Calculated properties

When silver metaborate (AgBO2) (space group No. 9) is calculated with HSE06, the calculated band gap Eg is 2.77 eV. When Zn3Be2S5 (space group No. 5) is calculated with HSE06, the calculated band gap Eg is 4.20 eV.